Crystal  Symmetry  System  Method  Result  expt.
potassium sodium indium phosphide K2NaInP2  Ibam, no. 72  electron carriers  r²SCAN + SOC  maximum PF/τ at 300 K 16 ×10¹⁰ W/(m K² s); maximum PF/τ at 600 K 40 ×10¹⁰ W/(m K² s); maximum PF/τ at 900 K 58 ×10¹⁰ W/(m K² s)  -
ZnS (zinc(II) sulfide)  P3m1, no. 156  temperature: 300 K  r²SCAN  lattice thermal conductivity κL 25 W/m·K; kL (no isotope scattering) 28 W/m·K; lattice thermal conductivity of a polycrystal with 100 nm grains 9.1 W/m·K; lattice thermal diffusivity (D_lat) 13 mm²/s; constant-volume heat capacity 1.91 MJ/(m³ K); heat-capacity-weighted anharmonic linewidth (% of frequency) 1.8  ZnS (zincblende, F-43m): thermal conductivity = 0.26 W/(cm K) (300 K)